DFT results

| crystal | space group | system | method | remark | cell spin magnetic moment [μB] | largest on-site spin moment [μB] |
|---|---|---|---|---|---|---|
| strontium aluminum niobate | Fm-3m | substitutional scandium impurity at the niobium site, 1 in every 4 substituted | DFT (PBEsol) | doubtful: the moment doesn't fit the electron count, so bands are partly filled on this k-mesh | 1.331 | 0.089 |